DFT results

tetragonal ordered Sr0.5Ca0.5CrO4 (I-4m2, tetragonal), neutral vacancy on the O sublattice (site 2 of 2), vs. pure elements, 36 atoms/cell / r2SCAN+rVV10 (remark: doubtful: it includes the strain energy of another functional's geometry) / energy of formation: 4.06 eV
rhombohedral CdIn2GeO6 (R3, rhombohedral), neutral vacancy on the Cd sublattice, vs. pure elements, 40 atoms/cell / SOGGA (remark: doubtful: it includes the strain energy of another functional's geometry) / energy of formation: 4.85 eV